DFT-r2SCAN gives Y2Rh4Sn3 in Cmce a DOS at the Fermi level of 0.57 per eV per atom.

DFT-r2SCAN predicts that CoRh4Pt in P4/mmm, no. 123 has a N(E_F) including spin-orbit coupling of 1.37 per eV per atom and an atomization energy per atom with SOC of 5.12 eV per atom.

DFT-r2SCAN predicts that CaPd6Pt6 in Immm, no. 71 has a width of the energy range where the principal components of Re ε differ in sign of 0.00 eV and an absorptive part ε_2 of the interband dielectric function averaged from 800 to 2500 nm of 61.

DFT-r2SCAN gives Nb6RuZn in I4/mmm, no. 139 a Bader partial charge averaged over Nb sites of 0.33 e, a Bader partial charge averaged over Ru sites of -1.48 e and a Bader partial charge averaged over Zn sites of -0.48 e.